Relaxed structures from a DFT study of the reaction O-InMe2* + H → O-InMe* + CH4 (ligand's removal by a hydrogen atom; following O-H* + InMe3 → O-InMe2* + CH4; the grafted In is bonded to one O and one OH of the surface) on α-cristobalite SiO2(101) with 4.9 single silanols per nm²

They can include metastable forms, forms that only their symmetry keeps from distorting, and reference structures, such as a clean host or a free molecule. Many lattices were held, and may come from another functional. Learned potentials proposed many of the starting structures, and made any amorphous part.

A slab (2 C, 22 H, 1 In, 64 O and 32 Si atoms, net moment 1 μB), relaxed in r2SCAN+rVV10 with the first 40 atoms held:
121
Lattice="12.8567 0 0 -2.0524 12.6918 0 0 0 25" pbc="T T F"
H 7.08 2.814 6
H 3.353 5.987 6
H -0.375 9.16 6
H 8.755 12.333 6
H 1.73 0.184 6.474
H 10.859 3.357 6.474
H 7.132 6.53 6.474
H 3.405 9.703 6.474
O 5.86 1.102 7.332
O 2.133 4.275 7.332
O 11.262 7.448 7.332
O 7.535 10.621 7.332
Si 6.589 2.542 7.355
Si 2.862 5.715 7.355
Si -0.866 8.888 7.355
Si 8.264 12.061 7.355
Si 2.254 0.294 7.843
O 9.266 0.518 7.774
Si 11.383 3.467 7.843
O 5.539 3.691 7.774
Si 7.656 6.64 7.843
O 1.812 6.864 7.774
Si 3.929 9.813 7.843
O 10.942 10.037 7.774
O 0 2.816 7.898
O 9.129 5.989 7.898
O 5.402 9.162 7.898
O 1.675 12.335 7.898
Si 5.232 0.017 8.345
O 2.383 1.84 8.29
Si 1.505 3.19 8.345
O 11.512 5.013 8.29
Si 10.634 6.363 8.345
O 7.785 8.186 8.29
Si 6.907 9.536 8.345
O 4.058 11.358 8.29
O 7.806 2.577 8.414
O 4.078 5.75 8.414
O 0.351 8.923 8.414
O 9.48 12.096 8.414
Si 9.106 1.719 8.852
O 10.408 2.676 8.865
Si 5.377 4.891 8.857
O 6.681 5.845 8.866
Si 1.65 8.07 8.862
O 2.959 9.015 8.864
Si 10.775 11.238 8.851
O -0.775 12.189 8.866
O 5.293 0.631 9.832
O 1.528 3.823 9.828
O 10.659 7.001 9.825
O 6.933 10.175 9.823
O 10.521 10.667 10.339
O 8.912 1.149 10.35
O 5.174 4.323 10.36
O 1.451 7.559 10.386
O 0.052 2.15 11.227
O 9.175 5.331 11.213
O 5.478 8.487 11.218
O 1.748 11.644 11.206
Si 4.593 0.361 11.257
Si 0.853 3.56 11.265
Si 9.97 6.745 11.254
Si 6.25 9.915 11.254
O 3.574 1.589 11.527
O -0.154 4.778 11.601
O 8.949 7.95 11.584
O 5.223 11.116 11.583
Si 9.368 1.361 11.89
Si 5.62 4.513 11.907
Si 1.888 7.765 11.937
Si 11.028 10.851 11.864
O -0.36 10.222 12.023
O 10.839 0.754 12.149
O 7.106 3.935 12.157
O 3.367 7.162 12.177
O 9.481 2.928 12.273
O 5.702 6.077 12.309
O -1.706 12.415 12.265
O 5.726 0.376 12.419
Si 12.391 1.113 12.372
O 2.01 3.544 12.397
Si 8.656 4.31 12.37
O 11.119 6.747 12.392
Si 4.926 7.49 12.382
O 1.976 9.306 12.418
O 7.404 9.937 12.388
Si 1.143 10.71 12.405
Si 3.332 2.66 12.716
Si -0.404 5.899 12.745
Si 8.721 9.067 12.738
O 8.307 0.578 12.822
O 4.584 3.683 12.84
O 0.846 6.917 12.848
O 9.992 10.062 12.833
Si 5.02 12.225 12.75
O -0.225 1.808 13.831
O 8.897 5.025 13.82
O 5.187 8.22 13.822
O 1.223 11.546 13.765
H 3.093 0.849 13.963
O 3.035 1.819 14.084
H 9.808 4.983 14.148
H 6.104 8.202 14.138
O 8.37 8.324 14.147
H 0.679 1.746 14.172
O -0.749 5.162 14.16
H 4.896 10.51 14.165
O 4.852 11.476 14.184
H -0.41 4.266 14.281
H 8.686 7.418 14.255
H 2.939 8.943 15.081
H 5.147 0.86 15.223
In 1.592 11.168 15.779
C 2.839 9.455 16.038
C 5.281 0.467 16.224
H 3.827 9.759 16.385
H 4.103 12.552 16.425
H 0.367 12.092 16.553
H 2.399 8.781 16.774
H 4.761 0.953 17.039

A slab (2 C, 22 H, 1 In, 64 O and 32 Si atoms, net moment 1 μB), relaxed in r2SCAN+rVV10 with the first 40 atoms held:
121
Lattice="12.8567 0 0 -2.0524 12.6918 0 0 0 25" pbc="T T F"
H 7.08 2.814 6
H 3.353 5.987 6
H -0.375 9.16 6
H 8.755 12.333 6
H 1.73 0.184 6.474
H 10.859 3.357 6.474
H 7.132 6.53 6.474
H 3.405 9.703 6.474
O 5.86 1.102 7.332
O 2.133 4.275 7.332
O 11.262 7.448 7.332
O 7.535 10.621 7.332
Si 6.589 2.542 7.355
Si 2.862 5.715 7.355
Si -0.866 8.888 7.355
Si 8.264 12.061 7.355
Si 2.254 0.294 7.843
O 9.266 0.518 7.774
Si 11.383 3.467 7.843
O 5.539 3.691 7.774
Si 7.656 6.64 7.843
O 1.812 6.864 7.774
Si 3.929 9.813 7.843
O 10.942 10.037 7.774
O 0 2.816 7.898
O 9.129 5.989 7.898
O 5.402 9.162 7.898
O 1.675 12.335 7.898
Si 5.232 0.017 8.345
O 2.383 1.84 8.29
Si 1.505 3.19 8.345
O 11.512 5.013 8.29
Si 10.634 6.363 8.345
O 7.785 8.186 8.29
Si 6.907 9.536 8.345
O 4.058 11.358 8.29
O 7.806 2.577 8.414
O 4.078 5.75 8.414
O 0.351 8.923 8.414
O 9.48 12.096 8.414
Si 9.108 1.72 8.853
O 10.409 2.676 8.868
Si 5.379 4.895 8.852
O 6.682 5.848 8.867
Si 1.65 8.066 8.856
O 2.956 9.018 8.865
Si 10.777 11.236 8.853
O -0.776 12.192 8.866
O 5.235 0.642 9.839
O 1.526 3.825 9.827
O 10.658 7.006 9.823
O 6.95 10.184 9.819
O 10.54 10.653 10.339
O 8.921 1.151 10.358
O 5.188 4.337 10.358
O 1.461 7.488 10.353
O 0.089 2.139 11.244
O 9.221 5.31 11.219
O 5.471 8.496 11.188
Si 6.263 9.909 11.242
O 1.722 11.667 11.248
Si 4.556 0.384 11.284
Si 0.858 3.566 11.268
Si 9.987 6.741 11.259
O -0.172 4.766 11.602
O 8.946 7.93 11.597
O 5.232 11.11 11.569
O 3.578 1.616 11.653
Si 9.402 1.346 11.894
Si 5.664 4.548 11.891
Si 1.921 7.71 11.893
Si 11.055 10.827 11.867
O -0.34 10.185 12.035
O 7.137 3.94 12.136
O 3.401 7.102 12.141
O 10.872 0.745 12.151
O 9.49 2.904 12.306
O 5.778 6.111 12.29
O 2.037 9.263 12.289
O -1.678 12.391 12.258
O 5.742 0.397 12.407
Si 12.431 1.092 12.381
O 2.017 3.6 12.396
Si 8.687 4.303 12.38
O 11.142 6.766 12.391
Si 4.944 7.491 12.354
O 7.403 9.928 12.389
Si 1.176 10.643 12.415
Si -0.393 5.899 12.743
Si 8.727 9.059 12.741
Si 5.023 12.239 12.7
O 8.348 0.526 12.823
Si 3.346 2.76 12.78
O 4.623 3.755 12.84
O 0.881 6.89 12.831
O 9.999 10.05 12.826
O -0.183 1.769 13.845
O 8.921 5.027 13.823
O 5.192 8.247 13.789
O 1.325 11.325 13.831
H 6.096 8.167 14.134
H 5.017 10.507 14.131
O 4.735 11.439 14.128
H 0.723 1.709 14.185
O 2.993 2.129 14.232
H 9.826 4.973 14.166
O -0.75 5.181 14.163
O 8.36 8.333 14.155
H 6.645 2.472 14.325
H -0.349 4.322 14.337
H 8.708 7.443 14.292
H 3.61 1.513 14.655
C 7.018 2.277 15.32
In 2.685 11.472 15.371
H 7.873 1.63 15.46
H 3.109 8.822 15.459
H 4.672 0.46 15.752
H 6.547 2.746 16.172
C 3.068 9.567 16.255
H 4.015 9.567 16.796
H 2.266 9.307 16.947

A slab (2 C, 22 H, 1 In, 64 O and 32 Si atoms, net moment 1 μB), relaxed in r2SCAN+rVV10 with the first 40 atoms held:
121
Lattice="12.8567 0 0 -2.0524 12.6918 0 0 0 25" pbc="T T F"
H 7.08 2.814 6
H 3.353 5.987 6
H -0.375 9.16 6
H 8.755 12.333 6
H 1.73 0.184 6.474
H 10.859 3.357 6.474
H 7.132 6.53 6.474
H 3.405 9.703 6.474
O 5.86 1.102 7.332
O 2.133 4.275 7.332
O 11.262 7.448 7.332
O 7.535 10.621 7.332
Si 6.589 2.542 7.355
Si 2.862 5.715 7.355
Si -0.866 8.888 7.355
Si 8.264 12.061 7.355
Si 2.254 0.294 7.843
O 9.266 0.518 7.774
Si 11.383 3.467 7.843
O 5.539 3.691 7.774
Si 7.656 6.64 7.843
O 1.812 6.864 7.774
Si 3.929 9.813 7.843
O 10.942 10.037 7.774
O 0 2.816 7.898
O 9.129 5.989 7.898
O 5.402 9.162 7.898
O 1.675 12.335 7.898
Si 5.232 0.017 8.345
O 2.383 1.84 8.29
Si 1.505 3.19 8.345
O 11.512 5.013 8.29
Si 10.634 6.363 8.345
O 7.785 8.186 8.29
Si 6.907 9.536 8.345
O 4.058 11.358 8.29
O 7.806 2.577 8.414
O 4.078 5.75 8.414
O 0.351 8.923 8.414
O 9.48 12.096 8.414
Si 9.107 1.719 8.855
O 10.409 2.675 8.867
Si 5.379 4.895 8.851
O 6.682 5.849 8.866
Si 1.65 8.066 8.856
O 2.956 9.018 8.864
Si 10.776 11.236 8.853
O -0.776 12.191 8.866
O 5.235 0.643 9.838
O 1.525 3.821 9.829
O 10.66 7.006 9.822
O 6.95 10.185 9.818
O 10.535 10.653 10.338
O 8.92 1.152 10.36
O 5.19 4.336 10.355
O 1.463 7.488 10.353
O 0.076 2.141 11.246
O 9.22 5.313 11.218
O 5.467 8.503 11.186
Si 6.264 9.912 11.242
O 1.714 11.671 11.238
Si 4.552 0.386 11.282
Si 0.853 3.564 11.27
Si 9.987 6.742 11.258
O -0.171 4.77 11.6
O 8.947 7.932 11.593
O 5.238 11.116 11.572
O 3.58 1.622 11.653
Si 9.396 1.348 11.898
Si 5.663 4.553 11.888
Si 1.922 7.714 11.893
Si 11.052 10.827 11.865
O -0.344 10.184 12.028
O 7.135 3.941 12.137
O 3.402 7.107 12.146
O 10.864 0.742 12.156
O 9.489 2.907 12.305
O 5.784 6.117 12.28
O 2.036 9.269 12.283
O -1.683 12.391 12.254
O 5.734 0.392 12.408
Si 12.424 1.091 12.383
O 2.008 3.592 12.402
Si 8.685 4.305 12.378
O 11.142 6.767 12.39
Si 4.946 7.494 12.353
O 7.404 9.927 12.389
Si 1.171 10.647 12.407
Si -0.391 5.902 12.742
Si 8.728 9.057 12.74
Si 5.018 12.241 12.705
O 8.334 0.541 12.831
Si 3.346 2.765 12.781
O 4.614 3.772 12.835
O 0.881 6.895 12.83
O 9.998 10.049 12.827
O -0.187 1.765 13.847
O 8.919 5.028 13.823
O 5.202 8.246 13.788
O 1.319 11.333 13.821
H 6.106 8.164 14.131
H 5.03 10.513 14.141
O 4.731 11.439 14.133
H 0.718 1.701 14.186
O 3.007 2.137 14.238
H 6.7 2.375 14.242
H 9.824 4.977 14.164
O -0.748 5.185 14.163
O 8.364 8.327 14.153
H -0.344 4.328 14.338
H 8.703 7.432 14.281
H 3.644 1.546 14.666
C 6.546 2.487 15.305
H 3.162 8.794 15.369
In 2.665 11.434 15.376
H 5.809 3.191 15.666
H 4.688 0.412 15.793
H 7.163 1.941 16.004
C 2.975 9.486 16.192
H 2.074 9.17 16.721
H 3.818 9.459 16.883

A slab (2 C, 22 H, 1 In, 64 O and 32 Si atoms, net moment 1 μB), relaxed in r2SCAN+rVV10 with the first 40 atoms held:
121
Lattice="12.8567 0 0 -2.0524 12.6918 0 0 0 25" pbc="T T F"
H 7.08 2.814 6
H 3.353 5.987 6
H -0.375 9.16 6
H 8.755 12.333 6
H 1.73 0.184 6.474
H 10.859 3.357 6.474
H 7.132 6.53 6.474
H 3.405 9.703 6.474
O 5.86 1.102 7.332
O 2.133 4.275 7.332
O 11.262 7.448 7.332
O 7.535 10.621 7.332
Si 6.589 2.542 7.355
Si 2.862 5.715 7.355
Si -0.866 8.888 7.355
Si 8.264 12.061 7.355
Si 2.254 0.294 7.843
O 9.266 0.518 7.774
Si 11.383 3.467 7.843
O 5.539 3.691 7.774
Si 7.656 6.64 7.843
O 1.812 6.864 7.774
Si 3.929 9.813 7.843
O 10.942 10.037 7.774
O 0 2.816 7.898
O 9.129 5.989 7.898
O 5.402 9.162 7.898
O 1.675 12.335 7.898
Si 5.232 0.017 8.345
O 2.383 1.84 8.29
Si 1.505 3.19 8.345
O 11.512 5.013 8.29
Si 10.634 6.363 8.345
O 7.785 8.186 8.29
Si 6.907 9.536 8.345
O 4.058 11.358 8.29
O 7.806 2.577 8.414
O 4.078 5.75 8.414
O 0.351 8.923 8.414
O 9.48 12.096 8.414
Si 9.106 1.719 8.854
O 10.408 2.675 8.867
Si 5.376 4.892 8.857
O 6.682 5.845 8.867
Si 1.651 8.07 8.862
O 2.96 9.017 8.864
Si 10.777 11.237 8.852
O -0.775 12.191 8.866
O 5.281 0.645 9.827
O 1.522 3.824 9.828
O 10.65 6.994 9.829
O 6.941 10.176 9.822
O 10.537 10.663 10.341
O 8.911 1.151 10.357
O 5.168 4.333 10.362
O 1.459 7.553 10.384
Si 4.562 0.373 11.244
O 0.038 2.166 11.235
O 9.182 5.319 11.235
O 5.478 8.476 11.203
Si 6.25 9.902 11.244
O 1.724 11.655 11.183
Si 0.844 3.574 11.267
Si 9.966 6.741 11.262
O 3.558 1.603 11.536
O -0.156 4.798 11.6
O 8.941 7.947 11.589
O 5.208 11.096 11.564
Si 9.364 1.346 11.9
Si 5.61 4.519 11.91
Si 1.891 7.775 11.936
Si 11.032 10.859 11.872
O -0.358 10.239 12.064
O 10.837 0.755 12.167
O 7.095 3.94 12.153
O 3.369 7.173 12.195
O 9.447 2.906 12.309
O 5.7 6.08 12.323
O -1.708 12.425 12.257
O 5.714 0.384 12.396
Si 12.391 1.123 12.38
O 2 3.564 12.399
Si 8.644 4.304 12.389
O 11.116 6.761 12.399
Si 4.929 7.494 12.381
O 1.991 9.321 12.386
O 7.391 9.937 12.39
Si 1.154 10.724 12.412
Si 3.315 2.674 12.729
Si -0.405 5.916 12.749
Si 8.716 9.071 12.737
Si 4.991 12.22 12.705
O 8.312 0.516 12.818
O 4.574 3.691 12.84
O 0.844 6.937 12.849
O 9.981 10.071 12.828
O -0.214 1.808 13.84
O 8.88 5.021 13.837
O 5.22 8.251 13.807
O 1.31 11.551 13.767
H 3.136 0.885 14.038
O 2.992 1.85 14.096
H 6.134 8.179 14.128
O 8.356 8.337 14.149
H 5.02 10.491 14.132
O 4.706 11.412 14.122
H 0.699 1.763 14.161
H 9.788 4.974 14.174
O -0.749 5.18 14.164
H 6.587 2.367 14.282
H -0.381 4.3 14.305
H 8.7 7.444 14.281
H 3.07 8.706 15.066
C 6.912 2.322 15.32
H 8.001 2.308 15.363
In 2.589 11.357 15.444
H 6.518 1.417 15.787
H 6.533 3.195 15.851
C 2.671 9.207 15.948
H 1.642 8.904 16.143
H 3.302 9.036 16.818

A slab (2 C, 22 H, 1 In, 64 O and 32 Si atoms, net moment 1 μB), relaxed in r2SCAN+rVV10 with the first 40 atoms held:
121
Lattice="12.8567 0 0 -2.0524 12.6918 0 0 0 25" pbc="T T F"
H 7.08 2.814 6
H 3.353 5.987 6
H -0.375 9.16 6
H 8.755 12.333 6
H 1.73 0.184 6.474
H 10.859 3.357 6.474
H 7.132 6.53 6.474
H 3.405 9.703 6.474
O 5.86 1.102 7.332
O 2.133 4.275 7.332
O 11.262 7.448 7.332
O 7.535 10.621 7.332
Si 6.589 2.542 7.355
Si 2.862 5.715 7.355
Si -0.866 8.888 7.355
Si 8.264 12.061 7.355
Si 2.254 0.294 7.843
O 9.266 0.518 7.774
Si 11.383 3.467 7.843
O 5.539 3.691 7.774
Si 7.656 6.64 7.843
O 1.812 6.864 7.774
Si 3.929 9.813 7.843
O 10.942 10.037 7.774
O 0 2.816 7.898
O 9.129 5.989 7.898
O 5.402 9.162 7.898
O 1.675 12.335 7.898
Si 5.232 0.017 8.345
O 2.383 1.84 8.29
Si 1.505 3.19 8.345
O 11.512 5.013 8.29
Si 10.634 6.363 8.345
O 7.785 8.186 8.29
Si 6.907 9.536 8.345
O 4.058 11.358 8.29
O 7.806 2.577 8.414
O 4.078 5.75 8.414
O 0.351 8.923 8.414
O 9.48 12.096 8.414
Si 10.774 11.238 8.848
Si 9.108 1.72 8.854
O 10.409 2.677 8.865
Si 5.378 4.892 8.857
O 6.681 5.846 8.867
Si 1.65 8.07 8.86
O 2.959 9.016 8.865
O -0.774 12.187 8.869
O 5.281 0.626 9.836
O 1.532 3.823 9.829
O 10.666 7.004 9.823
O 6.936 10.169 9.827
O 10.501 10.664 10.332
O 8.931 1.155 10.356
O 5.178 4.33 10.362
O 1.447 7.548 10.38
O 0.094 2.123 11.229
O 9.191 5.323 11.206
O 5.479 8.493 11.235
O 1.767 11.635 11.237
Si 4.608 0.356 11.277
Si 0.87 3.547 11.269
Si 9.981 6.737 11.253
Si 6.26 9.916 11.263
O 3.59 1.58 11.57
O -0.158 4.747 11.612
O 8.957 7.938 11.588
O 5.245 11.122 11.596
Si 11.031 10.831 11.848
Si 9.391 1.365 11.896
Si 5.634 4.519 11.906
Si 1.892 7.743 11.928
O -0.359 10.187 11.971
O 7.119 3.937 12.146
O 10.864 0.761 12.161
O 3.372 7.142 12.16
O 9.499 2.932 12.284
O 5.721 6.083 12.314
O -1.693 12.386 12.274
O 5.75 0.375 12.424
Si 12.422 1.097 12.378
O 2.027 3.552 12.4
Si 8.667 4.31 12.368
O 11.134 6.74 12.389
Si 4.925 7.485 12.384
O 1.971 9.279 12.422
O 7.416 9.922 12.397
Si 1.132 10.682 12.401
Si 3.348 2.673 12.74
Si -0.401 5.877 12.747
Si 8.732 9.052 12.744
O 8.332 0.583 12.827
O 4.601 3.696 12.842
O 0.861 6.884 12.844
O 10.007 10.047 12.836
Si 5.044 12.232 12.769
O -0.17 1.784 13.837
O 8.901 5.04 13.813
O 5.148 8.207 13.838
O 1.166 11.477 13.786
H 3.268 0.948 14.14
H 0.757 1.781 14.126
O 3.016 1.887 14.128
H 9.806 4.989 14.154
O -0.749 5.158 14.169
H 8.686 7.386 14.236
H 6.057 8.19 14.171
O 8.41 8.309 14.159
H 4.933 10.519 14.168
O 4.902 11.484 14.202
H -0.41 4.264 14.302
H -0.013 8.341 14.714
H 11.304 9.185 15.003
H 2.758 9.028 15.255
C -0.563 8.97 15.413
In 0.488 10.823 15.642
H 3.297 10.678 15.931
C 2.779 9.736 16.076
H -0.666 8.459 16.371
H 0.644 12.198 16.647
H 2.614 9.368 17.082

A slab (2 C, 22 H, 1 In, 64 O and 32 Si atoms, net moment 1 μB), relaxed in r2SCAN+rVV10 with the first 40 atoms held:
121
Lattice="12.8567 0 0 -2.0524 12.6918 0 0 0 25" pbc="T T F"
H 7.08 2.814 6
H 3.353 5.987 6
H -0.375 9.16 6
H 8.755 12.333 6
H 1.73 0.184 6.474
H 10.859 3.357 6.474
H 7.132 6.53 6.474
H 3.405 9.703 6.474
O 5.86 1.102 7.332
O 2.133 4.275 7.332
O 11.262 7.448 7.332
O 7.535 10.621 7.332
Si 6.589 2.542 7.355
Si 2.862 5.715 7.355
Si -0.866 8.888 7.355
Si 8.264 12.061 7.355
Si 2.254 0.294 7.843
O 9.266 0.518 7.774
Si 11.383 3.467 7.843
O 5.539 3.691 7.774
Si 7.656 6.64 7.843
O 1.812 6.864 7.774
Si 3.929 9.813 7.843
O 10.942 10.037 7.774
O 0 2.816 7.898
O 9.129 5.989 7.898
O 5.402 9.162 7.898
O 1.675 12.335 7.898
Si 5.232 0.017 8.345
O 2.383 1.84 8.29
Si 1.505 3.19 8.345
O 11.512 5.013 8.29
Si 10.634 6.363 8.345
O 7.785 8.186 8.29
Si 6.907 9.536 8.345
O 4.058 11.358 8.29
O 7.806 2.577 8.414
O 4.078 5.75 8.414
O 0.351 8.923 8.414
O 9.48 12.096 8.414
Si 9.106 1.719 8.854
O 10.408 2.675 8.867
Si 5.377 4.892 8.859
O 6.682 5.846 8.867
Si 1.651 8.069 8.862
O 2.959 9.017 8.864
Si 10.777 11.238 8.852
O -0.776 12.193 8.866
O 5.282 0.648 9.825
O 1.519 3.828 9.826
O 10.65 6.998 9.827
O 6.941 10.175 9.823
O 10.545 10.663 10.343
O 8.915 1.15 10.357
O 5.173 4.335 10.365
O 1.455 7.548 10.381
Si 4.559 0.385 11.241
O 0.025 2.18 11.235
O 9.163 5.34 11.231
O 5.466 8.493 11.211
Si 6.246 9.914 11.245
O 1.71 11.673 11.178
Si 0.834 3.587 11.262
Si 9.958 6.755 11.258
O 3.558 1.621 11.525
O -0.164 4.813 11.592
O 8.94 7.967 11.581
O 5.216 11.122 11.555
Si 9.358 1.362 11.902
Si 5.607 4.528 11.917
Si 1.888 7.779 11.931
Si 11.031 10.869 11.875
O -0.36 10.255 12.089
O 10.829 0.769 12.185
O 7.089 3.948 12.176
O 3.362 7.171 12.188
O 9.45 2.927 12.29
O 5.695 6.092 12.322
O -1.715 12.439 12.25
O 5.705 0.394 12.397
Si 12.386 1.135 12.382
O 1.99 3.579 12.395
Si 8.64 4.319 12.387
O 11.105 6.771 12.399
Si 4.919 7.505 12.387
O 1.991 9.33 12.362
O 7.386 9.947 12.394
Si 1.162 10.733 12.409
Si 3.305 2.687 12.718
Si -0.412 5.928 12.744
Si 8.713 9.083 12.737
Si 4.988 12.236 12.704
O 8.295 0.552 12.825
O 4.564 3.702 12.844
O 0.834 6.951 12.847
O 9.977 10.087 12.831
O -0.2 1.816 13.841
O 8.891 5.028 13.837
O 5.203 8.259 13.812
O 1.346 11.555 13.763
H 3.156 0.898 14.036
H 0.729 1.798 14.125
O 2.959 1.855 14.076
H 6.112 8.184 14.143
O 8.367 8.341 14.148
H 5.004 10.493 14.111
O 4.718 11.423 14.118
H 9.804 4.989 14.159
O -0.756 5.188 14.157
H -0.387 4.308 14.297
H 8.697 7.441 14.264
In 2.593 11.238 15.432
H 5.359 1.138 15.597
H 2.911 9.566 15.596
H -0.049 9.902 16.121
H -0.301 11.745 16.227
C 4.912 0.468 16.335
C 0.128 10.838 16.633
H 3.959 0.891 16.652
H 5.578 0.391 17.195
H 0.477 10.825 17.657

A slab (2 C, 22 H, 1 In, 64 O and 32 Si atoms, net moment 1 μB), relaxed in r2SCAN+rVV10 with the first 40 atoms held:
121
Lattice="12.8567 0 0 -2.0524 12.6918 0 0 0 25" pbc="T T F"
H 7.08 2.814 6
H 3.353 5.987 6
H -0.375 9.16 6
H 8.755 12.333 6
H 1.73 0.184 6.474
H 10.859 3.357 6.474
H 7.132 6.53 6.474
H 3.405 9.703 6.474
O 5.86 1.102 7.332
O 2.133 4.275 7.332
O 11.262 7.448 7.332
O 7.535 10.621 7.332
Si 6.589 2.542 7.355
Si 2.862 5.715 7.355
Si -0.866 8.888 7.355
Si 8.264 12.061 7.355
Si 2.254 0.294 7.843
O 9.266 0.518 7.774
Si 11.383 3.467 7.843
O 5.539 3.691 7.774
Si 7.656 6.64 7.843
O 1.812 6.864 7.774
Si 3.929 9.813 7.843
O 10.942 10.037 7.774
O 0 2.816 7.898
O 9.129 5.989 7.898
O 5.402 9.162 7.898
O 1.675 12.335 7.898
Si 5.232 0.017 8.345
O 2.383 1.84 8.29
Si 1.505 3.19 8.345
O 11.512 5.013 8.29
Si 10.634 6.363 8.345
O 7.785 8.186 8.29
Si 6.907 9.536 8.345
O 4.058 11.358 8.29
O 7.806 2.577 8.414
O 4.078 5.75 8.414
O 0.351 8.923 8.414
O 9.48 12.096 8.414
Si 9.106 1.72 8.852
O 10.409 2.676 8.866
Si 5.377 4.891 8.858
O 6.682 5.845 8.867
Si 1.65 8.07 8.863
O 2.959 9.015 8.865
Si 10.775 11.238 8.851
O -0.775 12.189 8.867
O 5.295 0.635 9.829
O 1.53 3.819 9.831
O 10.659 7 9.825
O 6.933 10.171 9.825
O 10.521 10.67 10.34
O 8.915 1.152 10.352
O 5.175 4.331 10.365
O 1.447 7.56 10.386
O 0.053 2.146 11.229
O 9.175 5.331 11.215
O 5.483 8.484 11.23
O 1.749 11.645 11.201
Si 4.597 0.36 11.254
Si 0.856 3.555 11.268
Si 9.971 6.744 11.255
Si 6.255 9.912 11.259
O 3.576 1.586 11.529
O -0.147 4.775 11.609
O 8.952 7.951 11.586
O 5.226 11.113 11.584
Si 9.369 1.363 11.892
Si 5.62 4.518 11.913
Si 1.888 7.764 11.937
Si 11.03 10.852 11.866
O -0.356 10.226 12.019
O 10.839 0.754 12.156
O 7.105 3.939 12.162
O 3.365 7.156 12.168
O 9.48 2.929 12.279
O 5.698 6.078 12.328
O -1.705 12.415 12.273
O 5.73 0.373 12.413
Si 12.391 1.112 12.375
O 2.01 3.532 12.405
Si 8.655 4.312 12.373
O 11.121 6.745 12.393
Si 4.92 7.491 12.392
O 1.979 9.306 12.412
O 7.411 9.938 12.392
Si 1.148 10.709 12.4
Si 3.337 2.654 12.719
Si -0.402 5.899 12.748
Si 8.727 9.066 12.742
Si 5.023 12.225 12.749
O 8.308 0.579 12.823
O 4.585 3.681 12.843
O 9.999 10.061 12.837
O 0.845 6.92 12.851
O -0.221 1.809 13.834
O 8.898 5.028 13.823
O 5.158 8.226 13.833
O 1.233 11.539 13.766
H 3.119 0.836 13.961
O 3.045 1.806 14.086
H 9.811 4.993 14.147
H 0.692 1.766 14.153
O -0.748 5.163 14.164
H 8.677 7.405 14.242
H 6.072 8.219 14.157
O 8.387 8.322 14.153
H 4.842 10.515 14.175
O 4.865 11.482 14.186
H -0.422 4.261 14.277
H 4.713 1.105 15.716
In 1.715 11.051 15.734
H 2.825 9.756 15.758
H 4.071 12.611 16.025
C 5.213 0.396 16.368
H 2.088 0.332 16.51
H -0.82 11.463 16.53
C 0.101 11.978 16.813
H 5.006 0.451 17.43
H 0.245 11.914 17.891

A slab (1 C, 18 H, 1 In, 64 O and 32 Si atoms, net moment 1 μB), relaxed in r2SCAN+rVV10 with the first 40 atoms held:
116
Lattice="12.8567 0 0 -2.0524 12.6918 0 0 0 25" pbc="T T F"
H 7.08 2.814 6
H 3.353 5.987 6
H -0.375 9.16 6
H 8.755 12.333 6
H 1.73 0.184 6.474
H 10.859 3.357 6.474
H 7.132 6.53 6.474
H 3.405 9.703 6.474
O 5.86 1.102 7.332
O 2.133 4.275 7.332
O 11.262 7.448 7.332
O 7.535 10.621 7.332
Si 6.589 2.542 7.355
Si 2.862 5.715 7.355
Si -0.866 8.888 7.355
Si 8.264 12.061 7.355
Si 2.254 0.294 7.843
O 9.266 0.518 7.774
Si 11.383 3.467 7.843
O 5.539 3.691 7.774
Si 7.656 6.64 7.843
O 1.812 6.864 7.774
Si 3.929 9.813 7.843
O 10.942 10.037 7.774
O 0 2.816 7.898
O 9.129 5.989 7.898
O 5.402 9.162 7.898
O 1.675 12.335 7.898
Si 5.232 0.017 8.345
O 2.383 1.84 8.29
Si 1.505 3.19 8.345
O 11.512 5.013 8.29
Si 10.634 6.363 8.345
O 7.785 8.186 8.29
Si 6.907 9.536 8.345
O 4.058 11.358 8.29
O 7.806 2.577 8.414
O 4.078 5.75 8.414
O 0.351 8.923 8.414
O 9.48 12.096 8.414
Si 9.102 1.719 8.849
Si 5.381 4.893 8.846
O 10.41 2.669 8.866
O 6.681 5.851 8.865
Si 1.649 8.065 8.857
O 2.955 9.016 8.863
Si 10.779 11.238 8.854
O -0.776 12.196 8.866
O 5.248 0.663 9.822
O 1.548 3.795 9.844
O 10.678 7.017 9.816
O 6.915 10.174 9.829
O 8.875 1.144 10.339
O 5.217 4.298 10.339
O 1.452 7.482 10.351
O 10.572 10.678 10.355
O 9.27 5.305 11.203
O 1.802 11.643 11.24
Si 4.616 0.371 11.276
O 0.104 2.134 11.285
Si 0.903 3.542 11.296
Si 10.022 6.739 11.256
O 5.487 8.529 11.284
Si 6.278 9.942 11.292
O 3.573 1.568 11.637
O -0.109 4.75 11.634
O 8.981 7.919 11.607
O 5.276 11.153 11.658
Si 9.41 1.328 11.853
Si 5.737 4.536 11.852
Si 1.958 7.683 11.881
Si 11.095 10.827 11.881
O 10.87 0.652 11.998
O 7.202 3.911 12.108
O 3.426 7.035 12.075
O -0.285 10.221 12.052
O 9.587 2.891 12.237
O 5.838 6.098 12.215
Si 8.755 4.271 12.347
O 2.081 9.236 12.278
O -1.668 12.387 12.332
O 5.794 0.45 12.377
Si 12.386 1.064 12.353
O 2.063 3.531 12.434
O 11.188 6.756 12.377
Si 4.956 7.449 12.375
O 7.471 9.941 12.386
Si 1.253 10.628 12.408
Si 3.437 2.739 12.732
O 4.689 3.751 12.813
Si -0.352 5.897 12.753
O 0.922 6.882 12.842
Si 8.769 9.051 12.751
O 10.061 10.025 12.836
Si 5.056 12.292 12.797
O 8.387 0.59 12.857
O 12.526 1.806 13.806
O 8.984 4.964 13.807
O 1.485 11.294 13.834
O 5.083 8.04 13.877
H 9.898 4.949 14.133
O 3.34 2.042 14.233
O -0.725 5.184 14.174
H 5.965 8.269 14.196
O 8.437 8.336 14.174
H -0.324 4.323 14.34
H 8.719 7.42 14.282
O 4.854 11.667 14.276
H 4.026 11.186 14.401
H 12.474 1.24 14.584
H 4.031 2.332 14.839
In 0.515 12.544 15.174
H 5.009 0.073 16.327
C 4.03 0.146 16.806
H 3.887 1.117 17.28
H 1.85 12.04 17.538
